Calculated properties

C18H8N4O2 in C2/m, -2% uniaxial strain along [100]
functional: rVV10
remark: doubtful
effective mass of electrons: 2.64 m0

MoCu3S4 in Imm2
functional: PBEsol
volume: 18.5 A^3/atom

Cs6AgAuS2 in P-6m2
functional: r²SCAN
effective mass of electrons: 0.59 m0

Cs2TaBr6 in Fm-3m
functional: LDA
remark: doubtful: it includes the strain energy of another functional's geometry
formation energy per atom: -1.63 eV per atom